Relaxed structures from a DFT study of Zr substituting for Hf at the (-111) twin boundary in monoclinic HfO2

They can include metastable forms and reference structures, such as a clean host or a free molecule. Learned potentials proposed many of the starting structures, and made any amorphous part.

A periodic cell (Hf119O240Zr), relaxed in r2SCAN:
360
Lattice="10.2331 -6.5272 0 9.9524 6.5272 0 3.0351 1.2752 31.4417" pbc="T T T"
O 1.641 0.698 0.038
O 8.369 0.698 0.038
O 15.098 0.698 0.038
O 10.007 -2.743 0.266
O 6.502 3.785 0.266
O 13.231 3.785 0.266
Hf 9.94 -4.951 0.52
O 6.262 -0.585 0.465
O 12.99 -0.585 0.465
Hf 6.435 1.576 0.52
Hf 13.164 1.576 0.52
O 9.485 5.942 0.465
Hf 8.269 -1.392 0.731
Hf 14.998 -1.392 0.731
Hf 11.493 5.135 0.731
Hf 5.058 -2.082 1.129
Hf 11.786 -2.082 1.129
Hf 8.282 4.445 1.129
O 6.98 -2.951 1.233
O 13.708 -2.951 1.233
Hf 3.257 1.534 1.244
Hf 9.986 1.534 1.244
Hf 16.714 1.534 1.244
O 10.204 3.576 1.233
O 3.472 -0.626 1.577
O 10.2 -0.627 1.577
O 16.929 -0.627 1.577
O 11.507 -4.1 1.828
O 8.002 2.427 1.828
O 14.73 2.428 1.828
O 8.726 -4.914 2.145
O 5.221 1.613 2.145
O 11.949 1.613 2.145
O 7.997 -0.94 2.789
O 14.725 -0.94 2.79
O 11.221 5.587 2.789
O 5.218 -1.774 3.171
O 11.946 -1.774 3.171
O 8.442 4.753 3.171
O 3.023 1.325 3.415
O 9.752 1.325 3.415
O 16.48 1.325 3.415
Hf 3.206 -0.861 3.701
Hf 9.935 -0.861 3.701
Hf 16.663 -0.861 3.701
O 9.775 -2.901 3.821
O 6.271 3.626 3.821
O 12.999 3.626 3.821
Hf 11.725 -3.818 3.973
Hf 8.22 2.709 3.973
Hf 14.949 2.709 3.973
Hf 8.483 -4.46 4.142
Hf 4.978 2.067 4.143
Hf 11.707 2.067 4.143
O 10.429 -5.347 4.319
O 6.925 1.181 4.319
O 13.653 1.181 4.319
Hf 6.739 -0.853 4.397
Hf 13.467 -0.853 4.398
Hf 9.963 5.675 4.398
O 6.969 -3.044 4.709
O 13.698 -3.044 4.709
O 10.193 3.483 4.709
O 4.747 0.041 4.909
O 11.475 0.041 4.909
O 18.204 0.041 4.909
O 8.663 -0.751 5.294
O 15.391 -0.751 5.294
O 11.887 5.777 5.294
O 11.519 -3.36 5.963
O 8.015 3.167 5.963
O 14.743 3.167 5.963
O 8.716 -4.182 6.332
O 5.211 2.345 6.332
O 11.94 2.345 6.332
O 6.492 -1.077 6.548
O 13.22 -1.077 6.548
O 9.715 5.45 6.548
Hf 6.731 -3.269 6.856
Hf 13.459 -3.269 6.856
Hf 9.955 3.258 6.856
O 3.036 1.222 6.971
O 9.764 1.222 6.971
O 16.493 1.222 6.971
Hf 4.984 0.331 7.103
Hf 11.712 0.331 7.104
Hf 18.441 0.331 7.103
Hf 1.738 -0.33 7.296
Hf 8.467 -0.33 7.296
Hf 15.195 -0.33 7.296
O 3.686 -1.222 7.429
O 10.415 -1.222 7.429
O 17.143 -1.222 7.429
Hf 10.224 -3.257 7.544
Hf 6.72 3.27 7.544
Hf 13.448 3.27 7.544
O 10.463 -5.45 7.851
O 6.959 1.078 7.851
O 13.687 1.078 7.851
O 8.239 -2.345 8.067
O 14.968 -2.345 8.067
O 11.463 4.183 8.067
O 12.164 -3.166 8.436
O 8.66 3.361 8.436
O 15.388 3.361 8.436
O 4.788 0.751 9.105
O 11.516 0.751 9.106
O 18.245 0.751 9.105
O 1.975 -0.041 9.491
O 8.704 -0.041 9.491
O 15.432 -0.041 9.491
O 9.985 -3.483 9.69
O 6.481 3.044 9.69
O 13.209 3.044 9.69
Hf 6.712 0.853 10.002
Hf 13.44 0.853 10.002
Hf 20.169 0.853 10.002
O 6.526 -1.18 10.082
O 13.254 -1.18 10.081
O 9.75 5.347 10.082
Hf 8.472 -2.066 10.257
Hf 15.201 -2.067 10.257
Hf 11.696 4.461 10.257
Hf 11.958 -2.709 10.427
Hf 8.454 3.818 10.427
Hf 15.183 3.819 10.427
O 13.908 -3.626 10.577
O 10.404 2.901 10.577
O 17.132 2.901 10.577
Hf 3.516 0.862 10.699
Hf 10.244 0.862 10.699
Hf 16.973 0.862 10.699
O 10.427 -1.325 10.985
O 17.155 -1.325 10.985
O 13.651 5.202 10.985
O 11.737 -4.753 11.228
O 8.233 1.774 11.229
O 14.961 1.774 11.228
O 5.454 0.941 11.61
O 12.182 0.941 11.61
O 18.91 0.941 11.61
O 8.229 -1.614 12.255
O 14.958 -1.614 12.255
O 11.454 4.913 12.255
O 12.177 -2.428 12.571
O 8.672 4.1 12.572
O 15.401 4.1 12.572
O 3.25 0.627 12.823
O 9.979 0.626 12.823
O 16.707 0.627 12.823
O 9.976 -3.577 13.169
Hf 10.193 -1.534 13.156
Hf 16.921 -1.534 13.155
O 6.471 2.951 13.169
O 13.2 2.951 13.169
Hf 13.417 4.993 13.156
Hf 11.898 -4.446 13.269
Hf 8.393 2.082 13.272
Hf 15.121 2.082 13.27
Hf 5.181 1.392 13.669
Hf 11.91 1.392 13.669
Hf 18.638 1.392 13.669
Hf 7.015 -1.576 13.881
Hf 13.743 -1.576 13.881
O 7.189 0.585 13.934
O 13.917 0.585 13.934
O 20.646 0.585 13.934
Hf 10.239 4.951 13.881
O 13.675 -3.785 14.136
O 10.172 2.743 14.134
O 16.899 2.742 14.136
O 5.081 -0.698 14.363
O 11.81 -0.699 14.363
O 18.538 -0.699 14.363
O 8.924 -1.323 14.722
O 15.652 -1.321 14.721
O 12.149 5.205 14.722
O 5.331 2.231 15.529
O 12.06 2.233 15.529
O 18.788 2.232 15.529
O 8.088 3.231 15.748
O 11.59 -3.29 15.753
O 14.814 3.237 15.751
O 6.961 -1.935 16.069
O 13.69 -1.935 16.07
O 10.185 4.592 16.067
O 3.536 0.361 16.203
O 10.264 0.361 16.2
O 16.993 0.362 16.202
Hf 13.618 -4.093 16.356
Hf 10.113 2.434 16.355
Hf 16.841 2.435 16.355
Hf 5.007 -1.131 16.521
Hf 11.736 -1.13 16.521
Hf 18.465 -1.131 16.52
Hf 8.434 -0.54 16.732
Hf 15.163 -0.539 16.732
Hf 11.658 5.987 16.732
O 6.444 0.321 16.927
O 13.172 0.323 16.926
O 19.901 0.323 16.927
Hf 10.154 -4.137 17.014
Hf 6.651 2.388 17.015
Hf 13.378 2.39 17.014
O 9.876 -1.952 17.315
O 16.606 -1.954 17.305
O 13.1 4.574 17.314
O 12.068 -5.027 17.556
O 8.565 1.499 17.556
O 15.292 1.502 17.556
O 4.613 2.535 17.952
O 11.342 2.533 17.952
O 18.071 2.537 17.951
O 12.077 -1.7 18.495
O 8.585 4.824 18.489
O 15.301 4.827 18.495
O 8.144 -0.849 18.873
O 14.864 -0.843 18.871
O 11.37 5.678 18.873
O 10.342 -3.931 19.176
O 6.834 2.581 19.174
O 13.565 2.596 19.176
Hf 10.118 -1.744 19.448
Hf 13.342 4.782 19.449
Zr 16.844 -1.74 19.455
O 3.595 0.303 19.506
O 10.324 0.303 19.507
O 17.053 0.315 19.5
Hf 11.858 -5.346 19.695
Hf 8.354 1.179 19.696
Hf 15.081 1.186 19.695
Hf 4.862 1.86 19.888
Hf 11.591 1.863 19.888
Hf 18.323 1.869 19.888
O 13.133 -3.799 20.09
Hf 6.622 -1.759 20.106
Hf 13.348 -1.762 20.106
O 9.631 2.728 20.094
O 16.36 2.732 20.095
Hf 9.851 4.766 20.104
O 6.384 0.42 20.428
O 13.113 0.424 20.425
O 19.842 0.423 20.423
O 15.321 -2.651 20.663
O 8.603 -2.641 20.659
O 11.827 3.884 20.658
O 11.412 -1.818 21.016
O 7.917 4.713 21.02
O 14.636 4.709 21.016
O 8.571 0.696 21.683
O 15.301 0.694 21.68
O 11.795 7.224 21.682
O 4.639 1.556 22.059
O 11.368 1.558 22.059
O 18.097 1.557 22.057
O 6.859 -1.547 22.272
O 13.587 -1.547 22.271
O 10.087 4.98 22.273
Hf 6.624 0.641 22.576
Hf 13.353 0.641 22.575
Hf 20.082 0.64 22.574
O 10.323 -3.844 22.656
O 6.819 2.684 22.655
O 13.548 2.683 22.656
Hf 8.368 -2.952 22.841
Hf 15.095 -2.953 22.842
Hf 11.593 3.575 22.841
Hf 11.62 -2.301 23.006
Hf 8.118 4.225 23.01
Hf 14.845 4.226 23.005
O 9.665 -1.408 23.19
O 16.394 -1.409 23.188
O 12.89 5.118 23.189
Hf 3.131 0.633 23.271
Hf 9.86 0.634 23.271
Hf 16.588 0.634 23.27
O 13.129 -3.705 23.575
O 9.625 2.821 23.576
O 16.353 2.821 23.575
O 5.116 -0.283 23.788
O 11.844 -0.282 23.787
O 18.573 -0.283 23.788
O 7.913 0.579 24.163
O 14.642 0.578 24.162
O 21.37 0.579 24.163
O 15.305 -3.435 24.829
O 11.8 3.093 24.829
O 18.528 3.093 24.829
O 11.386 -2.609 25.187
O 7.882 3.918 25.187
O 14.61 3.918 25.187
O 3.37 0.852 25.421
O 10.099 0.853 25.422
O 16.827 0.852 25.421
Hf 13.366 -3.491 25.74
Hf 9.862 3.035 25.741
Hf 16.59 3.036 25.74
O 6.853 -1.454 25.751
O 13.581 -1.454 25.751
O 10.076 5.074 25.751
Hf 11.621 -0.588 25.957
Hf 18.35 -0.587 25.958
Hf 14.845 5.939 25.957
Hf 8.13 0.093 26.149
Hf 14.859 0.093 26.149
Hf 11.354 6.62 26.149
O 6.16 0.972 26.339
O 12.889 0.972 26.338
O 19.617 0.972 26.339
Hf 9.871 -3.507 26.396
Hf 6.366 3.02 26.397
Hf 13.095 3.02 26.396
O 9.647 -1.32 26.668
O 16.376 -1.32 26.668
O 12.871 5.207 26.668
O 11.845 -4.403 26.971
O 8.34 2.124 26.971
O 15.069 2.124 26.971
O 14.64 -3.55 27.35
O 11.136 2.977 27.35
O 17.864 2.977 27.349
O 11.871 -1.26 27.892
O 18.599 -1.26 27.892
O 15.095 5.267 27.892
O 7.921 -0.225 28.288
O 14.649 -0.225 28.288
O 11.145 6.302 28.288
O 10.112 -3.299 28.53
O 6.608 3.228 28.53
O 13.336 3.228 28.529
Hf 9.834 -1.115 28.829
Hf 16.562 -1.115 28.83
Hf 13.058 5.412 28.829
O 3.313 0.952 28.914
O 10.042 0.953 28.914
O 16.77 0.952 28.914
Hf 8.051 1.815 29.111
Hf 14.779 1.815 29.111
Hf 21.508 1.815 29.111
Hf 4.749 2.404 29.322
Hf 11.478 2.404 29.323
Hf 18.206 2.404 29.322
Hf 13.1 -1.16 29.488
Hf 9.596 5.368 29.489
Hf 16.324 5.367 29.488
O 6.221 0.913 29.642
O 12.949 0.913 29.642
O 19.678 0.913 29.642
O 13.029 -3.317 29.773
O 9.525 3.21 29.773
O 16.253 3.21 29.773
O 8.399 -1.959 30.094
O 15.127 -1.958 30.095
O 11.623 4.568 30.094
O 11.154 -0.957 30.314
O 17.882 -0.957 30.314
O 14.378 5.57 30.314
O 7.561 2.598 31.12
O 14.29 2.598 31.119
O 21.018 2.598 31.119

A periodic cell (Hf119O240Zr), relaxed in r2SCAN:
360
Lattice="10.2331 -6.5272 0 9.9524 6.5272 0 3.0351 1.2752 31.4417" pbc="T T T"
O 1.643 0.698 0.038
O 8.371 0.698 0.038
O 15.1 0.698 0.038
O 10.008 -2.743 0.266
O 6.504 3.784 0.266
O 13.232 3.784 0.266
Hf 9.942 -4.951 0.52
O 6.263 -0.585 0.466
O 12.992 -0.585 0.466
Hf 6.437 1.576 0.52
Hf 13.166 1.576 0.52
O 9.487 5.942 0.466
Hf 8.271 -1.392 0.732
Hf 14.999 -1.392 0.732
Hf 11.495 5.135 0.732
Hf 5.06 -2.083 1.128
Hf 11.788 -2.083 1.128
Hf 8.283 4.445 1.129
O 6.982 -2.951 1.233
O 13.71 -2.951 1.233
Hf 3.259 1.534 1.244
Hf 9.988 1.534 1.244
Hf 16.716 1.534 1.244
O 10.205 3.576 1.233
O 3.474 -0.627 1.576
O 10.202 -0.627 1.577
O 16.931 -0.627 1.577
O 11.508 -4.1 1.828
O 8.004 2.427 1.828
O 14.732 2.427 1.828
O 8.728 -4.914 2.145
O 5.223 1.613 2.145
O 11.951 1.613 2.145
O 7.999 -0.94 2.79
O 14.728 -0.94 2.79
O 11.223 5.587 2.79
O 5.22 -1.774 3.171
O 11.948 -1.774 3.171
O 8.444 4.753 3.171
O 3.025 1.325 3.415
O 9.754 1.325 3.415
O 16.482 1.325 3.415
Hf 3.208 -0.862 3.7
Hf 9.937 -0.862 3.7
Hf 16.665 -0.862 3.701
O 9.777 -2.901 3.822
O 6.273 3.626 3.822
O 13.001 3.626 3.822
Hf 11.727 -3.818 3.973
Hf 8.223 2.709 3.973
Hf 14.951 2.709 3.973
Hf 8.485 -4.461 4.143
Hf 4.98 2.067 4.143
Hf 11.709 2.066 4.143
O 10.431 -5.347 4.319
O 6.927 1.18 4.319
O 13.655 1.18 4.319
Hf 6.741 -0.853 4.397
Hf 13.469 -0.853 4.398
Hf 9.965 5.674 4.398
O 6.972 -3.044 4.709
O 13.7 -3.044 4.709
O 10.196 3.483 4.709
O 4.749 0.04 4.909
O 11.477 0.04 4.909
O 18.206 0.041 4.909
O 8.665 -0.752 5.294
O 15.393 -0.751 5.294
O 11.889 5.775 5.294
O 11.521 -3.36 5.963
O 8.017 3.167 5.963
O 14.745 3.167 5.963
O 8.718 -4.182 6.333
O 5.214 2.345 6.332
O 11.942 2.345 6.333
O 6.494 -1.078 6.548
O 13.222 -1.078 6.549
O 9.718 5.449 6.548
Hf 6.733 -3.27 6.856
Hf 13.462 -3.27 6.856
Hf 9.957 3.257 6.856
O 3.038 1.222 6.97
O 9.767 1.222 6.971
O 16.495 1.222 6.971
Hf 4.986 0.33 7.103
Hf 11.715 0.33 7.104
Hf 18.443 0.33 7.103
Hf 1.74 -0.331 7.296
Hf 8.469 -0.331 7.296
Hf 15.197 -0.331 7.296
O 3.688 -1.222 7.429
O 10.417 -1.222 7.43
O 17.145 -1.222 7.429
Hf 10.226 -3.258 7.544
Hf 6.722 3.269 7.544
Hf 13.45 3.269 7.544
O 10.465 -5.45 7.851
O 6.962 1.077 7.851
O 13.69 1.077 7.852
O 8.241 -2.345 8.067
O 14.97 -2.345 8.068
O 11.465 4.182 8.068
O 12.167 -3.168 8.436
O 8.662 3.36 8.437
O 15.39 3.36 8.437
O 4.791 0.75 9.105
O 11.519 0.75 9.106
O 18.247 0.749 9.106
O 1.977 -0.042 9.49
O 8.706 -0.041 9.491
O 15.435 -0.042 9.491
O 9.988 -3.484 9.69
O 6.483 3.043 9.691
O 13.212 3.043 9.691
Hf 6.715 0.852 10.001
Hf 13.443 0.852 10.002
Hf 20.17 0.852 10.002
O 6.528 -1.181 10.082
O 13.257 -1.181 10.081
O 9.752 5.346 10.083
Hf 8.475 -2.067 10.257
Hf 15.203 -2.068 10.257
Hf 11.698 4.459 10.257
Hf 11.961 -2.709 10.426
Hf 8.456 3.817 10.427
Hf 15.185 3.817 10.427
O 13.911 -3.627 10.578
O 10.406 2.9 10.578
O 17.134 2.9 10.578
Hf 3.518 0.86 10.697
Hf 10.247 0.86 10.7
Hf 16.976 0.86 10.7
O 10.429 -1.326 10.985
O 17.158 -1.326 10.985
O 13.653 5.201 10.984
O 11.74 -4.754 11.226
O 8.235 1.773 11.229
O 14.964 1.773 11.228
O 5.456 0.939 11.609
O 12.185 0.939 11.611
O 18.913 0.941 11.611
O 8.232 -1.615 12.256
O 14.961 -1.615 12.256
O 11.456 4.912 12.256
O 12.179 -2.428 12.571
O 8.674 4.098 12.573
O 15.403 4.098 12.572
O 3.253 0.625 12.821
O 9.981 0.625 12.824
O 16.71 0.625 12.823
O 9.979 -3.577 13.17
Hf 10.196 -1.535 13.156
Hf 16.924 -1.535 13.157
O 6.472 2.949 13.171
O 13.203 2.949 13.169
Hf 13.419 4.991 13.156
Hf 11.9 -4.447 13.267
Hf 8.396 2.081 13.271
Hf 15.124 2.079 13.269
Hf 5.181 1.388 13.664
Hf 11.913 1.39 13.67
Hf 18.641 1.392 13.671
Hf 7.017 -1.578 13.881
Hf 13.746 -1.579 13.882
O 7.191 0.585 13.936
O 13.922 0.584 13.938
O 20.649 0.585 13.936
Hf 10.242 4.95 13.883
O 13.676 -3.786 14.135
O 10.177 2.741 14.134
O 16.902 2.741 14.135
O 5.082 -0.699 14.362
O 11.813 -0.7 14.363
O 18.542 -0.698 14.363
O 8.927 -1.324 14.723
O 15.656 -1.328 14.723
O 12.152 5.203 14.723
O 5.323 2.222 15.529
O 12.064 2.231 15.53
O 18.792 2.234 15.529
O 8.097 3.243 15.741
O 11.593 -3.289 15.757
O 14.816 3.237 15.754
O 6.964 -1.938 16.067
O 13.692 -1.934 16.07
O 10.189 4.594 16.071
O 3.537 0.359 16.207
O 10.268 0.36 16.199
O 16.993 0.366 16.193
Hf 13.614 -4.093 16.359
Hf 10.119 2.434 16.354
Hf 16.844 2.435 16.355
Hf 5.007 -1.135 16.521
Hf 11.739 -1.13 16.523
Hf 18.468 -1.124 16.522
Hf 8.438 -0.543 16.732
Hf 15.165 -0.537 16.732
Hf 11.66 5.987 16.736
O 6.447 0.311 16.929
O 13.173 0.323 16.931
O 19.901 0.324 16.931
Hf 10.156 -4.136 17.017
Zr 6.655 2.39 17.006
Hf 13.381 2.39 17.017
O 9.878 -1.953 17.317
O 16.61 -1.935 17.318
O 13.101 4.572 17.317
O 12.068 -5.027 17.558
O 8.574 1.497 17.558
O 15.295 1.501 17.557
O 4.602 2.542 17.958
O 11.345 2.533 17.952
O 18.073 2.533 17.952
O 12.079 -1.701 18.496
O 8.576 4.824 18.495
O 15.303 4.825 18.495
O 8.146 -0.849 18.874
O 14.873 -0.847 18.875
O 11.37 5.679 18.875
O 10.343 -3.931 19.178
O 6.838 2.597 19.186
O 13.568 2.595 19.178
Hf 10.12 -1.744 19.451
Hf 16.848 -1.743 19.45
O 3.597 0.304 19.509
O 10.326 0.304 19.509
O 17.055 0.305 19.508
Hf 13.344 4.783 19.45
Hf 11.86 -5.345 19.698
Hf 8.356 1.182 19.697
Hf 15.085 1.182 19.697
Hf 4.864 1.865 19.89
Hf 11.594 1.863 19.889
Hf 18.322 1.864 19.889
O 13.136 -3.797 20.099
Hf 6.624 -1.76 20.106
Hf 13.353 -1.76 20.106
O 9.634 2.729 20.093
O 16.362 2.73 20.093
Hf 9.848 4.767 20.106
O 6.386 0.422 20.424
O 13.115 0.423 20.425
O 19.844 0.423 20.424
O 8.605 -2.642 20.659
O 15.332 -2.64 20.659
O 11.829 3.885 20.658
O 11.414 -1.816 21.017
O 18.144 -1.816 21.017
O 14.638 4.709 21.017
O 8.572 0.698 21.683
O 15.301 0.698 21.683
O 11.796 7.223 21.684
O 4.641 1.559 22.059
O 11.37 1.559 22.059
O 18.099 1.559 22.059
O 6.861 -1.546 22.271
O 13.589 -1.545 22.272
O 10.085 4.981 22.271
Hf 6.626 0.642 22.575
Hf 13.354 0.642 22.576
Hf 20.083 0.642 22.575
O 10.325 -3.843 22.656
O 6.82 2.684 22.656
O 13.549 2.684 22.657
Hf 8.37 -2.95 22.841
Hf 15.098 -2.95 22.841
Hf 11.594 3.577 22.841
Hf 11.622 -2.3 23.005
Hf 8.117 4.228 23.005
Hf 14.846 4.228 23.005
O 9.667 -1.407 23.189
O 16.395 -1.407 23.189
O 12.891 5.12 23.19
Hf 3.133 0.635 23.271
Hf 9.861 0.635 23.271
Hf 16.59 0.635 23.271
O 13.131 -3.704 23.575
O 9.626 2.823 23.575
O 16.355 2.823 23.575
O 5.117 -0.281 23.787
O 11.846 -0.281 23.788
O 18.574 -0.281 23.787
O 7.915 0.579 24.163
O 14.643 0.58 24.163
O 21.372 0.58 24.163
O 15.306 -3.433 24.829
O 11.801 3.094 24.829
O 18.53 3.094 24.829
O 11.387 -2.608 25.187
O 7.883 3.919 25.187
O 14.612 3.919 25.187
O 3.372 0.854 25.421
O 10.1 0.854 25.421
O 16.829 0.854 25.421
Hf 13.367 -3.49 25.74
Hf 9.863 3.037 25.74
Hf 16.591 3.037 25.74
O 6.854 -1.452 25.751
O 13.582 -1.452 25.751
O 10.078 5.075 25.751
Hf 11.622 -0.587 25.957
Hf 18.351 -0.587 25.957
Hf 14.846 5.94 25.957
Hf 8.132 0.095 26.149
Hf 14.86 0.094 26.149
Hf 11.355 6.622 26.149
O 6.162 0.973 26.338
O 12.89 0.973 26.339
O 19.619 0.973 26.339
Hf 9.872 -3.506 26.396
Hf 6.368 3.021 26.396
Hf 13.096 3.021 26.395
O 9.649 -1.319 26.668
O 16.377 -1.319 26.668
O 12.873 5.208 26.668
O 11.846 -4.402 26.971
O 8.341 2.125 26.971
O 15.07 2.125 26.971
O 14.641 -3.549 27.35
O 11.137 2.978 27.349
O 17.865 2.978 27.35
O 11.872 -1.259 27.892
O 18.601 -1.259 27.892
O 15.096 5.268 27.892
O 7.922 -0.225 28.288
O 14.651 -0.225 28.288
O 11.146 6.303 28.288
O 10.114 -3.298 28.53
O 6.609 3.229 28.53
O 13.338 3.229 28.529
Hf 9.836 -1.114 28.829
Hf 16.564 -1.114 28.829
Hf 13.06 5.413 28.829
O 3.315 0.953 28.914
O 10.043 0.953 28.913
O 16.772 0.953 28.914
Hf 8.052 1.816 29.111
Hf 14.781 1.816 29.111
Hf 21.509 1.816 29.111
Hf 4.751 2.405 29.322
Hf 11.479 2.405 29.322
Hf 18.208 2.405 29.322
Hf 13.102 -1.159 29.488
Hf 9.597 5.368 29.488
Hf 16.326 5.368 29.488
O 6.222 0.914 29.641
O 12.951 0.914 29.641
O 19.679 0.914 29.641
O 13.031 -3.317 29.773
O 9.526 3.21 29.773
O 16.255 3.21 29.773
O 8.4 -1.957 30.096
O 15.129 -1.957 30.096
O 11.624 4.569 30.095
O 11.155 -0.956 30.314
O 17.884 -0.956 30.314
O 14.379 5.571 30.314
O 7.563 2.598 31.119
O 14.291 2.598 31.12
O 21.02 2.598 31.12
